{"compound": "tetragonal CuRh2Np", "space_group": "P4/mmm", "method": "r²SCAN", "E_form [eV atom⁻¹]": -0.49}
{"compound": "triclinic TiMn16Si15O48", "space_group": "P1", "method": "PBE0", "E_form [eV atom⁻¹]": -2.57}
{"compound": "orthorhombic ZnBaOS", "space_group": "Cmcm", "method": "r²SCAN", "E_form [eV atom⁻¹]": -2.05}
{"compound": "Ba8Ca8Mo7SeF56", "space_group": "P1", "method": "r2SCAN+U", "E_form [eV atom⁻¹]": -3.57}
{"compound": "TiTaB4", "space_group": "P6/mmm", "method": "r²SCAN", "E_form [eV atom⁻¹]": -0.93}
{"compound": "hexagonal Mo15Cs3Te17", "space_group": "P63/m", "method": "r²SCAN", "E_form [eV atom⁻¹]": -0.50}
{"compound": "Ba2Ag2Te3", "space_group": "R-3m", "method": "SCAN", "E_form [eV atom⁻¹]": -1.18}
{"compound": "hexagonal Pr2O3", "measured": "formation enthalpy = -3.7797 eV/atom (hexagonal, 298 K)", "method": "r²SCAN", "E_form [eV atom⁻¹]": -3.55}